Computed values

| compound | space group | system | functional | result |
|---|---|---|---|---|
| TbPdZn | P-62m | - | DFT-PBE | density 9.15 g/cm3; energy relative to competing phases -46 meV per atom; total DOS at the Fermi energy 0.73 per eV per atom |
| K4Li2TlP3 | Fmm2 | - | r2SCAN+rVV10 | density 2.85 g/cm3; cohesion energy 2.46 eV atom⁻¹ |
| Sr2MgGe2 | P4/mbm | spin polarisation off | DFT-r2SCAN | density 4.15 g/cm3; cohesion energy 3.14 eV atom⁻¹; total DOS at the Fermi energy 0.68 per eV per atom |
| (SCl3)(ICl4) | Cm | - | r2SCAN+rVV10 | density 2.41 g/cm3; energy relative to competing phases 50 meV per atom; cohesion energy 1.84 eV atom⁻¹ |